DFT results

SevenNet-l3i5 (machine-learned potential) gives a substitutional Cl impurity at the F site (3-fold site) in Rb₃LuF₆ in #12 (1 in 18) a substitution energy of 2.1 eV.

DFT-HSE06 gives a substitutional Se impurity at the S site (site 6 of 8) in HfSn₂PtS₈ in #156 (1 in 24) (remark: doubtful: it includes the strain energy of another functional's geometry) a substitution energy of 0.1 eV.

DFT-HSE06 predicts that a substitutional Ge impurity at the Si site (site 2 of 3) in VNi₂Si₃ in #160 (1 in 12) has a substitution energy of 0.5 eV.

r2SCAN+SOC gives a substitutional Be impurity at the Al site (site 1 of 3) in MoAl₅ in #182 (1 in 40) (remark: doubtful: it includes the strain energy of another functional's geometry) a substitution energy of 0.9 eV.

SOGGA predicts that a substitutional P impurity at the O site (next to 2 Ca and 3 Ti) in CaTi₂O₄ in #63 (1 in 24) (remark: doubtful: it includes the strain energy of another functional's geometry) has a substitution energy of 6.5 eV.

DFT-PBEsol gives a substitutional Al impurity at the B site (site 1 of 2) in β-tin tetraborate (1 in 16) a substitution energy of -0.3 eV.

r2SCAN+rVV10 predicts that Pt substituting for Co (next to 8 Si) in VCo3Si5 in I-4m2 (1 in 12) has a substitution energy of -0.5 eV.

DFT-r2SCAN gives a substitutional Ni impurity at the Zn site (next to 4 Au and 4 Rh) in Rh₃AuZn₄ in #47 (1 in 16) a substitution energy of 1.3 eV.

PET-OMat-S (machine-learned potential) predicts that a substitutional Zn impurity at the Al site (next to 12 Al) in NiAl₇ in #225 (1 in 28) has a substitution energy of 0.1 eV.

DFT-r2SCAN gives Sr substituting for Ba in Ba2IrPt3Ge4 in P-4m2 (1 in 8) a substitution energy of -0.2 eV.

optB88-vdW predicts that a substitutional Al impurity at the Hg site (site 1 of 2) in CdHgSe₂ in #1 (1 in 8) (remark: doubtful: it includes the strain energy of another functional's geometry) has a substitution energy of -1.6 eV.

MACE-MPA-0+D3(BJ) (machine-learned potential) gives Cd substituting for In (next to 4 P) in AgIn3P2Se2 in P-4m2 (1 in 12) a substitution energy of 0.4 eV.

SG4 predicts that Ge substituting for Ga (site 6 of 6) in Ga6AlP2As5 in Cm (1 in 12) (remark: doubtful: it includes the strain energy of another functional's geometry) has a substitution energy of 1.3 eV.

r2SCAN+rVV10 gives Ti substituting for V (next to 1 Al, 7 Cr and 6 V) in V6Cr5Al in C2/m (1 in 12) a substitution energy of 0.4 eV.

BEEF-vdW gives a substitutional Hf impurity at the Sr site (7-fold site) in SrCu in #62 (1 in 16) (remark: doubtful: it includes the strain energy of another functional's geometry) a substitution energy of 1.6 eV.

PET-OMat-S (machine-learned potential) predicts that Ag substituting for Au (next to 5 Au and 6 Cu) in Au6Cu5 in Immm (1 in 18) has a substitution energy of 0.2 eV.